Calculated properties

compound; space group; theory; energy of mixing from PbAl2O4 and SnAl2O4 in the Ama2 structure [meV/atom]
SnPbAl4O8; Pm; r2SCAN meta-GGA; -2.135